DFT results

| Crystal | Symmetry | System | Functional | Remark | Result |
|---|---|---|---|---|---|
| BN | F-43m | C on B's site next to Si on B's site, charge +1, spin 1/2, about Cs symmetry, nucleus: B with 4 N at 1.55 to 1.61 Å, 2.58 Å from the atom with the most spin, mean of 2 alike | hybrid DFT (HSE06) | this charge is never the stable one; in a test radical the isotropic part was over 25% off the all-electron value | isotropic component of the boron-11 hyperfine interaction 4.27 MHz; ¹¹B anisotropic hyperfine constant b (A∥ = a + 2b) 1.22 MHz |
| HfSiO4 | I41/amd | B on Si's site next to P on Si's site, charge -1, spin 1/2, about C1 symmetry, nucleus: B with 4 O at 1.50 to 1.51 Å, part of the defect, 3.79 Å from the atom with the most spin | DD-PBE0 on HSE06 geometries | this charge is never the stable one | isotropic component of the boron-11 hyperfine interaction -0.05 MHz; ¹¹B anisotropic hyperfine constant b (A∥ = a + 2b) 0.30 MHz; ¹¹B quadrupolar coupling constant C_Q -0.25 MHz; site spin magnetisation (Voronoi-cell integration) 0.000 electrons |